{"compound": "reaction Ni(CH3CH(CH2)NCHCHNCH(CH3)CH3)(iPr-dad)* → Ni(iPr-dad)* + CH3CH(CH2)NCHCHNCH(CH3)CH3* on Ni-terminated δ-Ni2Si(100) (axes b < a < c)", "system": "iPr-dad: 1,4-diisopropyl-1,4-diazabutadiene", "method": "optB88-vdW//rev-vdW-DF2", "remark": "the same calculation in rev-vdW-DF2 missed its lab check; the barrier may be too low, as DFT didn't follow the whole path", "transition-state energy relative to the adsorbed reactant [eV]": 0.32}
{"compound": "reaction Al(N(CH3)2)(CH3)* → Al(N(CH3)2)* + CH3* on Mo(321)", "method": "rev-vdW-DF2", "remark": "this method missed its lab check", "transition-state energy relative to the adsorbed reactant [eV]": 0.12}
{"compound": "clean Co(0001) surface", "system": "Cl atom (in Cl3Hf; bonded to Hf; one of 2 alike) of the adsorbed product of the step HfCl4 → HfCl3* + Cl*, coverage 1.19 × 10¹⁴ cm⁻²", "method": "RPBE ΔSCF on r2SCAN+rVV10 geometries", "remark": "not checked against measurements; the product may have lower forms", "Cl 2p3/2 binding energy shift relative to Cl bonded to Hf in gas-phase HfCl4 (work function of the adsorbate-free surface added) [eV]": -2.51}
{"compound": "melt-quenched amorphous InGaZnO4 (quench rate 3 K/ps)", "system": "In atom (with a share of the trapped electrons; neighbours O at 2.04, 2.18, 2.23, 2.34 and 2.59 Å; nearest metal Zn at 2.65 Å; 2.31 Å from the defect) at an O vacancy (charge 0; the missing O was bonded to 1 In, 1 Ga and 2 Zn; nearest metals Zn at 1.4 Å, Zn at 1.7 Å, In at 2.3 Å, Ga at 2.7 Å and Ga at 3.1 Å)", "method": "HSE06 on r2SCAN geometries", "remark": "such values missed their lab check, which had only other elements; a learned potential made the glass; includes a lasting rearrangement of the glass; the sign means little, as η is near 1", "QCC C_Q for In-115 [MHz]": 385, "asymmetry parameter of the nuclear quadrupole interaction": 0.92}
{"compound": "zinc-blende AlAs", "space_group": "F-43m", "system": "Be on Al's site, charge -1, no free-carrier scattering, 1e20 defects/cm³", "method": "r2SCAN + T-matrix and Boltzmann transport", "remark": "this method missed its lab check on dopants that give free carriers; the defect's scattering is probably a little low", "mean phonon-defect scattering rate τ⁻¹ at 0.5 THz from the force-constant perturbation VK alone [ns⁻¹]": 0.00037, "mean phonon-defect scattering rate τ⁻¹ at 1 THz from the force-constant perturbation VK alone [ns⁻¹]": 0.0099, "mean phonon-defect scattering rate τ⁻¹ at 1.5 THz from the force-constant perturbation VK alone [ns⁻¹]": 0.083, "mean phonon-defect scattering rate τ⁻¹ at 2 THz from the force-constant perturbation VK alone [ns⁻¹]": 0.38, "mean phonon-defect scattering rate τ⁻¹ at 3 THz from the force-constant perturbation VK alone [ns⁻¹]": 5.7, "mean phonon-defect scattering rate τ⁻¹ at 4 THz from the force-constant perturbation VK alone [ns⁻¹]": 3.5}
{"compound": "cubic MgIn3", "space_group": "Pm-3m", "method": "RPBE", "remark": "not checked against measurements", "squared free-carrier (Drude) plasma energy [eV²]": 68.8}
{"compound": "native-oxide model for ruthenium consisting of a disordered RuO2 layer on Ru(0001) with 3.8 OH per square nanometre", "system": "H2 adsorbed, surface cell area 1.57 nm²", "method": "r2SCAN+rVV10", "remark": "one patch of a glass that a learned potential made", "shortest distance from the molecule's H to the surface's Ru [Å]": 1.98, "(d_ads − d_gas)/d_gas for the molecule's most stretched H-H bond [%]": 6, "net Bader charge on the adsorbed molecule [e]": 0.08}
{"compound": "Si", "system": "Al_Si–Fe_i center, charge +1, spin 2, about Cs symmetry, nucleus: Al with 4 Si at 2.37 to 2.51 Å and 1 Fe at 2.45 Å, part of the defect, 2.45 Å from the atom with the most spin", "method": "DD-PBE0 on HSE06 geometries", "e²qQ/h of ²⁷Al [MHz]": -14.3, "net unpaired spin inside the atomic Voronoi polyhedron [electrons]": 0.099}
{"compound": "rutile TiO2", "system": "(101) film at -2% biaxial strain, space group P21/c, the ideal rutile cell's axes, single domain at 0 K and fixed strain", "method": "DFT (PBEsol)", "remark": "the same calculation in r2SCAN+rVV10 missed its lab check; functionals disagree over twofold along one direction; undoped rutile TiO2 comes out much too soft", "Tr(ε_static)/3": 325, "static dielectric constant εs normal to the film plane": 570, "zero-frequency relative permittivity along a": 294, "static dielectric constant along b": 218, "static k value in the c direction": 463}
{"compound": "a-SiO2 with an OH site density of 4.1 sites/nm²", "system": "reaction C6H4N3* + H* → benzotriazole at a full inhibitor layer of benzotriazole (bound by benzotriazole + OH* → C6H4N3* + H2O; 2.1 per nm²), surface cell area 1.45 nm²", "method": "transition-state theory on ωB97M-V//r2SCAN+rVV10", "remark": "r2SCAN+rVV10 missed its lab check on layers' densities and losses; one patch of a glass that a learned potential made; the saddle covers only part of the step; the slab has a lower form", "Arrhenius activation energy of the forward reaction at 250 °C [eV]": 1.75, "log10(kf/s⁻¹) at 250 °C": -4.0, "log10 of the reverse rate constant in s⁻¹ at 250 °C": 11.1}
{"compound": "cyclo[C(CH2CH3)(O)CHCCHCH] adsorbed on Rh(211)", "method": "rev-vdW-DF2", "shortest O–Rh bond length between adsorbate and surface [Å]": 2.04, "shortest C–Rh bond length between adsorbate and surface [Å]": 2.03, "d_max(C-C) within the adsorbate [Å]": 1.55, "carbon–oxygen bond length in the adsorbate [Å]": 1.45}
{"compound": "gas-phase dissociative ionization e⁻ + SiHMe2Cl → SiHMe2⁺ + Cl + 2 e⁻", "method": "CCSD(T)//ωB97X-D3(BJ)", "remark": "not checked against measurements", "0 K thermochemical threshold energy [eV]": 11.67}
{"compound": "adsorbed AlCl3 on clean GaN(10-10)", "system": "coverage 1.01 per nm², reacted: split into AlCl2 (on Ga and N) and Cl (on Ga), 1 Al-Cl bond opened", "method": "r2SCAN+rVV10", "remark": "not checked against measurements; counts from the monomer, though the vapour can be largely dimers; other products may be lower", "adsorption energy of the reacted state relative to the gas-phase molecule (negative if exothermic) [eV]": -3.55}
{"compound": "Al-doped HfO2/SiO2 dielectric stack on the (001) surface of silicon", "system": "model's 5 O atoms bonded to one Hf and one Si in the amorphous SiO2 on the channel's upper face in a stack", "method": "PBEsol on HSE06 geometries", "remark": "atoms' shifts narrowly missed their lab check; one small model of the interface", "average initial-state O 1s core-level shift relative to the mean binding energy inside the amorphous SiO2 on the top surface of the channel [eV]": -0.14, "minimum initial-state O 1s BE shift vs. the mean BE inside a-SiO2 on the channel's top face [eV]": -0.69, "max. initial-state O 1s BE shift vs. the mean line inside a-SiO2 on the channel's top face [eV]": 0.24}
{"compound": "gaseous In(OH2)⁻", "system": "triplet, in loosely held pieces, anion of: aquaindium", "method": "r2SCAN-D4//ωB97X-D3(BJ)", "remark": "the singlet is spin-contaminated, so the true gap is probably about twice this", "S–T gap E_singlet − E_triplet (without ZPVE) [eV]": 0.09}
{"compound": "amorphous HfO2 with 6.7 OH per nm²", "system": "reaction O-H* + Hf(NEtMe)4 → O-Hf(NEtMe)3* + HNEtMe (Hf(NEtMe)4 = tetrakis(ethylmethylamido)hafnium) at a full inhibitor layer of aniline (bound by aniline + OH* → C6H6N* + H2O; 4.2 per nm²), 1.19 nm² cell, gas at 10 Pa", "method": "transition-state theory on optB88-vdW//r2SCAN+rVV10", "remark": "not checked against measurements; a surface atom is drawn up, over an unknown barrier; an unconfirmed saddle; crowded by its periodic images; one patch of a glass that a learned potential made; with estimated vibrations", "log10 of the net rate per site in s⁻¹ at 150 °C, ignoring competing reactions": -19.0, "log10 of the net rate per site in s⁻¹ at 250 °C, ignoring competing reactions": -16.7, "log10 of the net rate per site in s⁻¹ at 350 °C, ignoring competing reactions": -15.2}